Computed values

Q: What does r²SCAN+rVV10 give for AgF2 (Pbcn, no. 60)?
A: The mean Bader charge on silver atoms is 1.27 e and the mean Bader charge on fluorine atoms is -0.63 e.

Q: What does r2SCAN give for SnPdBiO6 (P-31c, no. 163)?
A: The mean Bader atomic volume of bismuth is 15.8 Å³, the mean Bader atomic volume of palladium is 10.7 Å³, the mean Bader atomic volume of tin is 10.0 Å³ and the mean Bader atomic volume of oxygen is 12.9 Å³.

Q: What does r2SCAN give for 99Ru Mössbauer spectroscopy of Ru3NiY2 (R-3m, no. 166)?
A: The Ru isomer shift relative to Ru metal is 0.18 mm/s, the Mössbauer quadrupole coupling of ruthenium is 0.29 mm/s, the ruthenium electric field gradient (Vzz) is 3.72 ×10²¹ V/m² and the (Vxx − Vyy)/Vzz at the Ru site is 0.08.

Task: estimate the r2SCAN result for SrCuCrSe3 (P21/m).
Answer: Cu–Se nearest-neighbor distance 2.44 Å, Cr–Se nearest-neighbor distance 2.54 Å and Sr–Se nearest-neighbor distance 3.13 Å

Task: estimate the r²SCAN+rVV10 result for EuSrCl4 (P4/mmm, no. 123).
Answer: Eu NQCC (absolute value) 4.08 MHz, highest ν_NQR(Eu) 1.23 MHz, chlorine electric field gradient (Vzz) -0.27 ×10²¹ V/m², (Vxx − Vyy)/Vzz at the Cl site 0.92, Cl NQCC (absolute value) 0.525 MHz and highest ν_NQR(Cl) 0.297 MHz

Q: What does r2SCAN give for GaSc (I4_1/amd, no. 141)?
A: The mean Bader charge on scandium atoms is 1.51 e and the mean Bader charge on gallium atoms is -1.51 e.

Task: estimate the r2SCAN result for Al4ZnHf (Cmmm, no. 65).
Answer: ε2^inter(3 eV) 22 and ε2^inter(5 eV) 7.9

Q: What does r2SCAN give for Zn2Cu10Sb4S13 (I-42m, no. 121)?
A: The electron effective mass is 0.77 m_e.

Task: estimate the r2SCAN result for In2Pd8S (Immm, no. 71).
Answer: ΔEf -0.41 eV per atom

Q: What does r²SCAN+rVV10 give for SnSbAsSe (R3m, no. 160)?
A: The mean Bader atomic volume of tin is 34.0 Å³, the mean Bader atomic volume of antimony is 35.9 Å³, the mean Bader atomic volume of arsenic is 34.0 Å³ and the mean Bader atomic volume of selenium is 36.3 Å³.

Task: estimate the r2SCAN result for Cd2Y (P6/mmm, no. 191).
Answer: stiffness matrix element C11 135 GPa, stiffness matrix element C12 39.9 GPa, stiffness matrix element C13 37.2 GPa, stiffness matrix element C33 79.6 GPa and stiffness matrix element C44 32.2 GPa

Task: estimate the r2SCAN result for YTaGe (I4/mmm).
Answer: average volume per atom 21.1 Å³ per atom